amorphous In2O3, In atom (bonded to 5 O at 2.10 to 2.20 Å), defect-free, quenched sample 1; HSE06 on r2SCAN geometries (remark: such values missed their lab check, which had only other elements; a learned potential made the glass); nuclear quadrupole interaction constant C_Q(¹¹⁵In) 177 MHz
non-crystalline In–Ga–Zn oxide with [In]:[Ga]:[Zn] = 2:1:1, In atom (bonded to 5 O; 3.81 Å from the defect) at an O vacancy holding two H (charge 0; as two H on metals; the missing O was bonded to 2 In and 2 Zn; nearest metals Zn at 2.0 Å, In at 2.1 Å, In at 2.2 Å, Zn at 2.5 Å and Zn at 3.4 Å); HSE06 on r2SCAN geometries (remark: such values missed their lab check, which had only other elements; a learned potential made the glass; the sign means little, as η is near 1); nuclear quadrupole interaction constant C_Q(¹¹⁵In) 192 MHz
indium gallium oxide (amorphous, 1 In per 1 Ga), In atom (bonded to 6 O; 3.98 Å from the defect) at an O vacancy holding two H (charge 0; as two H on metals; the missing O was bonded to 2 In and 1 Ga; nearest metals Ga at 1.9 Å, In at 2.1 Å, In at 2.2 Å, Ga at 3.6 Å and In at 3.7 Å); LAK on r2SCAN geometries (remark: such values missed their lab check, which had only other elements; a learned potential made the glass); nuclear quadrupole interaction constant C_Q(¹¹⁵In) 229 MHz
non-crystalline InGaZnO4 formed by cooling at 270 kelvin per picosecond, In atom (bonded to 6 O; 3.65 Å from the defect) at interstitial H (charge +1; as a hydroxyl; nearest metals Zn at 2.6 Å, Zn at 2.6 Å, Zn at 2.7 Å, In at 2.9 Å and Ga at 3.1 Å); HSE06 on r2SCAN geometries (remark: such values missed their lab check, which had only other elements; a learned potential made the glass); nuclear quadrupole interaction constant C_Q(¹¹⁵In) 242 MHz